Calculated properties

DFT (LDA) gives Te on the S site (Te_S) in GaIn₃Se₃S (P3m1) (1 of 4 replaced) (remark: doubtful: it includes the strain energy of another functional's geometry) a substitution energy of 0.80 eV. DFT-PBEsol gives Bi on the Zr site (Bi_Zr) in Ti₂ZrN₃ (P3̄m1) (1 of 4 replaced) a substitution energy of 7.89 eV. WC predicts that Ge substituting for P in InGa2PAs2 (Cm) (1 in 5) (remark: doubtful: it includes the strain energy of another functional's geometry) has a substitution energy of 1.30 eV. DFT (LDA) gives As on the Si site (As_Si) (site 1 of 8) in GeSi₂ (P3m1) (1 of 32 replaced) a substitution energy of 0.39 eV. DFT-PBEsol gives P on the O site (P_O) (next to 2 Nb) in NbZrO₄ (P4̄m2) (1 of 16 replaced) (remark: doubtful: it includes the strain energy of another functional's geometry) a substitution energy of 5.67 eV. DFT-PBEsol gives Ga on the Ge site (Ga_Ge) (next to 3 Ge and 1 Si) in Ge₂Si (Pmn2₁) (1 of 16 replaced) (remark: doubtful: it includes the strain energy of another functional's geometry) a substitution energy of 0.27 eV. PET-OMat-S (machine-learned potential) gives Pb on the Al site (Pb_Al) in Al₂YLaO₆ (R32) (1 of 8 replaced) a substitution energy of 8.38 eV. PET-OMat-S (machine-learned potential) predicts that Nb on the Ta site (Nb_Ta) in tantalum disilicide (P3₁12) (1 of 9 replaced) has a substitution energy of -0.24 eV. DFT (LDA) predicts that P on the S site (P_S) in VSSe (P6₃mc) (1 of 8 replaced) (remark: doubtful: it includes the strain energy of another functional's geometry) has a substitution energy of 1.56 eV. revPBE+D3(BJ) gives Ge on the In site (Ge_In) in ordered In₀.₅Al₀.₅N (Pmc2₁) (1 in every 8, with +0.8% equibiaxial strain parallel to (001) in the ordered crystal's frame) (remark: doubtful: it includes the strain energy of another functional's geometry) a substitution energy of 0.91 eV. DFT-PBEsol predicts that Sb on the Sn site (Sb_Sn) in ordered Sn₀.₁₂₅Ge₀.₆₂₅Si₀.₂₅ (P3m1) (1 of 4 replaced) has a substitution energy of 0.42 eV. r²SCAN+D3(BJ) predicts that P on the S site (P_S) (site 3 of 3) in Sn₂NbS₆ (P3̄m1) (1 of 24 replaced) has a substitution energy of 1.53 eV. DFT-PBE predicts that Ag on the Ni site (Ag_Ni) in CrB-type nickel monoboride (1 of 12 replaced) (remark: doubtful: it includes the strain energy of another functional's geometry) has a substitution energy of 3.08 eV. optB88-vdW gives Hg on the Al site (Hg_Al) in NaCl-type aluminum arsenide (1 of 16 replaced) (remark: doubtful: it includes the strain energy of another functional's geometry) a substitution energy of 1.42 eV. DFT-PBEsol gives Sn on the Sb site (Sn_Sb) (4-fold site) in B₂AlAsSb₂ (P3m1) (1 of 8 replaced) a substitution energy of 0.37 eV. DFT-PBE gives Cl on the B site (Cl_B) in Ru₃LaB₂ (P6/mmm) (1 of 12 replaced) a substitution energy of 2.27 eV. DFT-PBEsol gives Mn on the Nb site (Mn_Nb) in Ru₂MoNb (P4/mmm) (1 of 8 replaced) a substitution energy of -0.21 eV. PET-OMat-S (machine-learned potential) gives P substituting for Si (site 3 of 3) in GeSi3 (Pmma) (1 in 24) a substitution energy of 0.11 eV. DFT (LDA) predicts that Sn on the Mo site (Sn_Mo) (site 2 of 2) in delta-molybdenum mononitride (P6₃mc) (1 of 16 replaced) (remark: doubtful: it includes the strain energy of another functional's geometry) has a substitution energy of 5.35 eV. r²SCAN+rVV10 gives S on the B site (S_B) in anti-NiAs-type rhodium monoboride (1 of 16 replaced) (remark: doubtful: it includes the strain energy of another functional's geometry) a substitution energy of 2.85 eV. DFT-PBE predicts that Hg on the In site (Hg_In) in InMo₆As (Pm3̄) (1 of 4 replaced) (remark: doubtful: it includes the strain energy of another functional's geometry) has a substitution energy of 0.75 eV. rev-vdW-DF2 gives Sb on the Sn site (Sb_Sn) in SnZrSe₃Te (P3m1) (1 of 4 replaced) (remark: doubtful: it includes the strain energy of another functional's geometry) a substitution energy of 0.57 eV. DFT-PBEsol predicts that P substituting for Ge (site 3 of 3) in SnSi4C2Ge3 (Cm) (1 in 9) has a substitution energy of -0.28 eV. DFT-PBEsol predicts that Zn on the In site (Zn_In) in SnIn (Pm3̄m) (1 of 16 replaced) (remark: doubtful) has a substitution energy of 0.41 eV. MACE-MPA-0 (machine-learned potential) predicts that C on the B site (C_B) (site 2 of 3) in molybdenum diboride (P6₃/mmc) (1 of 32 replaced) has a substitution energy of 2.20 eV. PET-OMAD-S (machine-learned potential) predicts that Si on the Al site (Si_Al) (site 2 of 2) in ordered Sc₀.₅Al₀.₅N (C2/m) (1 of 6 replaced) has a substitution energy of 1.47 eV. PET-OMat-S (machine-learned potential) gives Ga on the Si site (Ga_Si) (site 5 of 5) in W₃GeSi₅ (Cm) (1 of 15 replaced) a substitution energy of 0.58 eV. PET-OMat-S (machine-learned potential) gives Mn on the Cd site (Mn_Cd) in NaCl-type cadmium sulfide (1 of 16 replaced) a substitution energy of 0.10 eV. DFT-PBE predicts that P on the N site (P_N) (site 2 of 2) in NbTa₅N₃ (Cm) (1 of 9 replaced) has a substitution energy of 3.29 eV. RPBE predicts that Sb on the Zn site (Sb_Zn) (site 1 of 3) in Zn₃Mg₃S₅Se (P3m1) (1 of 12 replaced) (remark: doubtful: it includes the strain energy of another functional's geometry) has a substitution energy of 3.08 eV. DFT-PBE gives Al on the Si site (Al_Si) in a sheet of Si₂CO₂ (1 of 8 replaced) (remark: doubtful: it includes the strain energy of another functional's geometry) a substitution energy of 1.00 eV. DFT-PBE predicts that Sn substituting for Sb in FeSb3 (Im-3) (1 in 24) (remark: doubtful: it includes the strain energy of another functional's geometry) has a substitution energy of 0.40 eV.